Calculations on a surface Si atom (bonded to 4 Ni and Si, and to C of the adsorbate; 0.1 Å above the adsorbate-free surface's top heavy atom) beside intact adsorbed Pt(MeCp)Me3 on bare NiSi(010), in the setting Pnma, whose b is the shortest axis (coverage 0.89 per nm²) with r²SCAN on r²SCAN+rVV10 geometries (remark: the thin slab distorts; the surface is metastable, as it has a lower form; partly dissociated, with a bond stretched by over 18%; at best metastable, as a reacted form is lower) yield a ground-state QTAIM charge of Si of 0.83 e and a Bader charge on core-ionised Si, counting the hole's positive charge of -0.07 e.